When monoclinic CrAsS$_4$ in C2/m (starting from the C2 structure) is calculated with HSE06 hybrid DFT (remark: doubtful: it includes the strain energy of another functional's geometry), the energy relative to the C2/m (form 1) structure is -0.090 meV/atom.